GeH4 adsorbed on the clean La2O3(0001) surface of the hexagonal phase, 0.83 intact molecules per nm²
functional: r2SCAN+rVV10
deformation energy of the surface: 0.00 eV
deformation energy of the adsorbate: 0.00 eV
interaction energy of the deformed adsorbate and surface: -0.31 eV
nonlocal dispersion term of the adsorption energy: -0.16 eV
zero-point energy change on adsorption: 0.04 eV
highest harmonic wavenumber of the adsorbate: 2178 cm-1

EtSH adsorbed on fluorinated MgO(111), with 13.1 bridging F per nm², 1.09 intact molecules per nm²
functional: r2SCAN+rVV10
deformation energy of the surface: 0.00 eV
deformation energy of the adsorbate: 0.00 eV
interaction energy of the deformed adsorbate and surface: -0.26 eV
nonlocal dispersion term of the adsorption energy: -0.19 eV

CH4 adsorbate on a clean amorphous HfO2 substrate, 0.84 intact molecules per nm²
functional: r2SCAN+rVV10
remark: one small patch, and a learned potential made the glass
deformation energy of the surface: 0.05 eV
deformation energy of the adsorbate: 0.04 eV
interaction energy of the deformed adsorbate and surface: -0.55 eV
nonlocal dispersion term of the adsorption energy: -0.16 eV
zero-point energy change on adsorption: 0.05 eV
highest harmonic wavenumber of the adsorbate: 3186 cm-1

acetylacetone (enol) adsorbed on amorphous Si3N4 with 4.3 F and 4.3 NH per nm², 0.86 intact molecules per nm²
functional: r2SCAN+rVV10
remark: one small patch, and a learned potential made the glass; the surface is metastable, as it has a lower form
deformation energy of the surface: 0.05 eV
deformation energy of the adsorbate: 0.01 eV
interaction energy of the deformed adsorbate and surface: -0.90 eV
nonlocal dispersion term of the adsorption energy: -0.40 eV

Ti(0001) with adsorbed N2H4 and no other surface species or termination layer, 0.84 intact molecules per nm²
functional: r2SCAN+rVV10
remark: the slab's magnetism is unchecked; the slab's magnetism is probably much exaggerated; at best metastable, as a reacted form is lower in r2SCAN+rVV10
deformation energy of the surface: 0.23 eV
deformation energy of the adsorbate: 0.15 eV
interaction energy of the deformed adsorbate and surface: -1.79 eV
nonlocal dispersion term of the adsorption energy: -0.23 eV
zero-point energy change on adsorption: 0.05 eV
highest harmonic wavenumber of the adsorbate: 3442 cm-1

Si(CH3)2[N(CH3)2]2 adsorbed on the bare (111) surface of Pt, 0.94 intact molecules per nm²
functional: r2SCAN+rVV10
deformation energy of the surface: 0.23 eV
deformation energy of the adsorbate: 0.80 eV
interaction energy of the deformed adsorbate and surface: -3.10 eV
nonlocal dispersion term of the adsorption energy: -1.05 eV

SiH(NMe2)3 adsorbed on bare GaAs(110), coverage 0.74 per nm², intact
functional: r2SCAN+rVV10
deformation energy of the surface: 0.41 eV
deformation energy of the adsorbate: 0.65 eV
interaction energy of the deformed adsorbate and surface: -2.08 eV
nonlocal dispersion term of the adsorption energy: -0.63 eV

OH adsorbed on bare tetragonal W2N(001), of the β-Mo2N type, coverage 0.68 per nm², intact
functional: r2SCAN+rVV10
remark: the clean slab may have lower forms; the surface is metastable, as it has a lower form; a bond of the surface opens
deformation energy of the surface: 0.31 eV
deformation energy of the adsorbate: 0.00 eV
interaction energy of the deformed adsorbate and surface: -4.61 eV
nonlocal dispersion term of the adsorption energy: -0.13 eV
zero-point energy change on adsorption: 0.14 eV
highest harmonic wavenumber of the adsorbate: 3729 cm-1

ZrCl4 on the α-quartz SiO2(10-10) surface with a vicinal silanol density of 7.6 per nm², 0.76 intact molecules per nm²
functional: r2SCAN+rVV10
deformation energy of the surface: 0.28 eV
deformation energy of the adsorbate: 0.41 eV
interaction energy of the deformed adsorbate and surface: -1.71 eV
nonlocal dispersion term of the adsorption energy: -0.38 eV
zero-point energy change on adsorption: 0.02 eV
highest harmonic wavenumber of the adsorbate: 404 cm-1

acetic acid adsorbed on bare Si(111), with adatoms and rest atoms (2×2), 0.65 intact molecules per nm²
functional: r2SCAN+rVV10
remark: at best metastable, as a reacted form is lower in r2SCAN+rVV10; a bond of the surface opens
deformation energy of the surface: 1.27 eV
deformation energy of the adsorbate: 3.65 eV
interaction energy of the deformed adsorbate and surface: -6.01 eV
nonlocal dispersion term of the adsorption energy: -0.26 eV

HNMe2 adsorbed on bare GaSb(110), coverage 0.63 per nm², intact
functional: r2SCAN+rVV10
deformation energy of the surface: 0.22 eV
deformation energy of the adsorbate: 0.04 eV
interaction energy of the deformed adsorbate and surface: -1.66 eV
nonlocal dispersion term of the adsorption energy: -0.27 eV

Ta(NMe2)5 adsorbed on GaN(0001), with NH2 on three in four of the top Ga atoms and NH3 on the rest, 0.95 intact molecules per nm²
functional: r2SCAN+rVV10
remark: the slab has an unscreened polarization field
deformation energy of the surface: 0.00 eV
deformation energy of the adsorbate: 0.05 eV
interaction energy of the deformed adsorbate and surface: -0.81 eV
nonlocal dispersion term of the adsorption energy: -0.66 eV